LAK predicts that Sr2CdInBi4 (space group I-4m2) (remark: doubtful: it includes the strain energy of another functional's geometry) has a formation enthalpy of -0.4 eV atom⁻¹.

MACE-MPA-0 (machine-learned potential) gives ordered CuGa0.5In0.5O2 (space group P-3m1, #164) a G_Hill of 43.82 GPa, a VRH-averaged elastic modulus E of 118.1 GPa, a C11 of 176.9 GPa, a C12 of 83.61 GPa, a C13 of 87.24 GPa and a C33 of 336.9 GPa.